AlIn₅Sb₄As₂ (space group Cm)
functional: r2SCAN+D3(BJ)-ATM
volume per atom: 31.4 Å3/atom

AlGeSiO₆ (space group P2), under biaxial strain of -1.6% in the (001) plane
functional: LDA
volume per atom: 15.6 Å3/atom

ordered Zr₀.₅Ti₀.₅Cu (space group Pmma)
functional: PET-OMat-S (machine-learned potential)
volume per atom: 16.1 Å3/atom

VTiO₃ (space group R3̄), under biaxial strain of +1% in the (112̄0) plane
functional: GGA-PBE
volume per atom: 10.5 Å3/atom

Ga5P4As (space group Cm)
functional: PET-OMAD-S (machine-learned potential)
volume per atom: 20.6 Å3/atom

Fe4Co3Ni (space group P4/mmm)
functional: EAM (force field)
volume per atom: 11.4 Å3/atom

GePb₂O₆ (space group C222)
functional: r²SCAN
volume per atom: 22.0 Å3/atom

CsRbPb2Cl6 (space group P4/mmm)
functional: GGA-PBEsol
volume per atom: 35.4 Å3/atom